At the LAK on r²SCAN geometries level, an O atom (bonded to 1 In and 2 Zn at 1.88 to 2.01 Å) in InGaZnO4 (amorphous, low density, 4.75 g/cm³) (defect-free, melt-quenched sample 8) (remark: such values missed their lab check; a learned potential made the glass) shows a quadrupole coupling C_Q of ¹⁷O of 4.56 MHz.